Within r2SCAN+rVV10, amorphous Si0.11C0.56O0.05H0.28 (1.690 g/cc) (remark: a learned potential made the glass) is found to have a pressure of -0.6 GPa.